| Crystal | Symmetry | System | Method | Remark | Result |
|---|---|---|---|---|---|
| electron-attachment-induced dissociation of gaseous IF into F⁻ and a neutral iodine atom | - | - | B2GP-PLYP-D3(BJ)//ωB97X-D3(BJ) | not checked against measurements | thermochemical threshold Eth(0 K) -0.76 eV |
| amorphous In-Zn oxide (In:Zn = 1:1) | - | Zn atom (neighbours O at 1.98, 2.00, 2.01, 2.08 and 2.47 Å; H at 1.70 Å; nearest metal Zn at 2.89 Å; 1.7 Å from the defect) at interstitial H (charge 0; as H on metal; nearest metals Zn at 1.7 Å, In at 2.1 Å, In at 2.4 Å, In at 3.0 Å and In at 3.3 Å) | HSE06 on r2SCAN geometries | a learned potential made the glass; the structure isn't a minimum in HSE06; the isotropic part lacks core polarization; this form is never the stable one in HSE06 | isotropic HFCC of ⁶⁷Zn -72.1 MHz; ⁶⁷Zn HFC tensor principal value of least magnitude -56.6 MHz; principal value of A(⁶⁷Zn) with the second-largest magnitude -67.2 MHz; principal ⁶⁷Zn hyperfine coupling constant of largest magnitude -92.4 MHz |
| an isolated pair of neutral Cs and Pt atoms | - | lowest electronic state found, relative to the separate atoms | scalar-relativistic MP2 | not checked against measurements; less sure, as one determinant describes the pair poorly | pair interaction energy at an interatomic distance of 0.8 Å 886.8 eV; pair interaction energy at an interatomic distance of 0.9 Å 554.2 eV |
| the gas-phase dissociative electron attachment e⁻ + Mo(CO)(CNMe) → Mo(CO) + CNMe⁻ (as loosely held pieces) | - | CNMe: methyl isocyanide | CCSD(T)//ωB97X-D3(BJ) | not checked against measurements; some of this molecule's thresholds have a large triples correction; a ground state's spin is unsure | thermochemical threshold Eth(0 K) 1.95 eV |
| an isolated pair of neutral Mg and Zr atoms | - | lowest electronic state found, the interaction energy over the bare nuclei's repulsion | scalar-relativistic r2SCAN | not checked against measurements; r2SCAN's free Zr atom has a configuration that isn't the lowest in CCSD(T) | screening function of the repulsive pair potential at 2.6 Å -0.000144 |
| the gas-phase dissociation SiOFBr⁺ → SiOBr + F⁺ | - | - | ωB97M-V//ωB97X-D3(BJ) | not checked against measurements | dissociation energy at 0 K 12.62 eV |
| diamond cubic Si | Fd-3m, no. 227 | vacancy–H defect pair (V_{Si}–H_{i}), charge -1, spin 1, about C3v symmetry, nucleus: H with 1 Si at 1.48 Å, part of the defect, 2.72 Å from the atom with the most spin | HSE06 | the ground state is unsure | ¹H A-tensor principal component of least magnitude -0.47 MHz; ¹H A-tensor principal component of second-largest magnitude -1.79 MHz; largest-magnitude principal value of the ¹H hyperfine tensor -1.79 MHz |
| gaseous GaF3 | - | name: gallium trifluoride | ωB97M-V//ωB97X-D3(BJ) | - | proportion of Ga 4s character in the extra electron's orbital in the optimised anion structure 46 %; proportion of F 2p character in the extra electron's orbital in the optimised anion structure 23 %; proportion of Ga 4p character in the extra electron's orbital in the optimised anion structure 21 %; proportion of the added electron's orbital lying outside the occupied shells of the free atoms at the optimized anion geometry 9 %; r.m.s. radius of the attached electron's orbital in the geometry-optimised anion 1.7 Å |
| Pt3Ga | I4/mcm, no. 140 | r2SCAN lattice parameters and atomic positions | PBEsol | the lattice has imaginary phonons at 295 K in one or more functionals | Sharvin conductance per unit area through the (001) plane 0.501 ×10¹⁵ S/m²; Sharvin conductance per unit area through the (100) plane 0.572 ×10¹⁵ S/m²; Sharvin conductance per unit area through the (110) plane 0.591 ×10¹⁵ S/m²; Sharvin conductance per unit area through the (101) plane 0.572 ×10¹⁵ S/m²; Sharvin conductance per unit area through the (111) plane 0.580 ×10¹⁵ S/m² |
| polar orthorhombic (Pca21) ZrO2 with Sr on 3.12% of the cation sites and compensating vacancies on 1.56% of the O sites | - | film orientation (001), biaxial strain +1%, one Zr31SrO63 SQS, switching path: uniform, via Pbcm, oxygen through the cation planes | r2SCAN+rVV10 | this method missed its lab check; real films switch at far lower fields | intrinsic coercive field from the maximum slope of the switching path, forward 14.4 MV/cm; Ec,int from the path's maximum slope, backward direction 14.4 MV/cm |
| anatase polymorph of TiO2 doped substitutionally with 1 Pb (for Ti) and interstitially with 2 H per 8 formula units | - | lowest-energy config. found, stress σ = 0, s.g. P2 | HSE06 on r2SCAN+rVV10 geometries | not checked against measurements | calculated energy band gap 3.07 eV |
| splitting of surface-bound NH into adsorbed hydrogen and nitrogen atoms on Al/Rh-terminated RhAl(110) | - | - | harmonic transition-state theory on RPBE//rev-vdW-DF2 | - | log10 kf(200 °C) in s⁻¹ -4.8; log10 kf(300 °C) in s⁻¹ -1.6; log10 kf(400 °C) in s⁻¹ 0.6; log10 of the reverse rate constant in s⁻¹ at 300 °C, per site at unit coverages 4.1 |
| gaseous ZrCl3(SMe) | - | name: trichloro(methanethiolato)zirconium | PBE0-D3(BJ)//ωB97X-D3(BJ) | not checked against measurements | VIE 9.68 eV; adiabatic ionization energy 9.10 eV; electron affinity (vertical) 0.99 eV; adiabatic EA 1.49 eV; first VDE of the corresponding monoanion 1.94 eV |
| the gas-phase dissociative electron attachment e⁻ + TiClI → TiI + Cl⁻ | - | - | r2SCAN-D4//ωB97X-D3(BJ) | not checked against measurements | thermochemical threshold Eth(0 K) 1.40 eV |
| hydroxylated m-HfO2 (001) surface, bridging OH density 7.6 nm⁻², following replacement of 5.7 OH nm⁻² by F | - | reaction OH(surface) + HF(g) → F(surface) + H2O(g), surface area of 1.05 nm² per cell | r2SCAN+rVV10 | not checked against measurements | ΔEr averaged over coverage from 0 to this value -0.38 eV; avg. reaction energy, initial coverage 3.8 nm⁻², final coverage as stated -0.24 eV |
| C54 TiSi2(001) / 4 atomic planes of hcp Ti(0001) / bcc Mo(110) junction | - | bottom crystal first, 7:19:21 matched surface cells, up to 2.9% strain, close-packed rows rotated 11° in the second crystal and 0° from those in the third, indexed with a < b < c | r²SCAN | an idealized interface; a lower structure may exist | interlayer separation d (Ti/upper Mo) 2.30 Å; shortest Ti–Mo(upper) distance 2.62 Å |